{"compound": "Sc2GeSe4", "space_group": "#12", "method": "mTASK", "remark": "doubtful", "effective mass of electrons [m0]": 0.66}
{"compound": "Sn4GeS4Se6", "space_group": "#156", "method": "rVV10", "C44 [GPa]": 8.77, "Poisson's ratio (Hill)": 0.297}
{"compound": "sphalerite (ZnS)", "method": "r²SCAN", "lattice parameter along the a axis [angstrom]": 5.387, "mass per unit volume [g/cm^3]": 4.141, "nearest-neighbor distance averaged over all atoms [angstrom]": 2.333, "smallest first-neighbour distance of sulfur [angstrom]": 2.333, "distance from sulfur to the furthest atom in its first coordination sphere [angstrom]": 2.333, "measured": "a = 5.409 Å (β, 300 K), density = 4.079 g/cm³ (cubic, single crystal, 302 K)"}
{"compound": "Ba3Mg3Sb2AsH3", "space_group": "#146", "method": "HISS", "bulk elastic modulus [GPa]": 38}